DFT results

compound & symmetry & theory & remark & shear modulus (Hill average) [GPa] & Young's modulus (Hill average) [GPa] & elastic constant C11 [GPa] & elastic constant C12 [GPa] & elastic constant C13 [GPa] & elastic constant C33 [GPa] \\
\hline
FeNiPt2 & P4/mmm, No. 123 & MACE-MPA-0 (machine-learned potential) & not the ground state & 91.15 & 239.9 & 338.3 & 186.9 & 175.6 & 241.2 \\